DFT results

r2SCAN+rVV10 predicts that hexafluoroacetylacetone (enol) adsorbed on amorphous SiO2 with 2.1 OSiMe3 and 2.1 OH per nm² (molecular adsorption, coverage 0.69 nm⁻²) (remark: not checked against measurements; one small patch, and a learned potential made the glass; the surface is metastable, as it has a lower form) has an adsorption energy, defined as E(adsorbate/surface) − E(surface) − E(free adsorbate) of -0.68 eV.
RPBE-D3//r2SCAN+rVV10 gives WOCl4 on H-terminated Si(111), all top-layer Si dangling bonds capped by H (molecular adsorption, coverage 0.87 nm⁻²) (remark: not checked against measurements; the gap nearly closes, so it's sensitive to the cell and method) an adsorption energy, defined as E(adsorbate/surface) − E(surface) − E(free adsorbate) of -0.52 eV.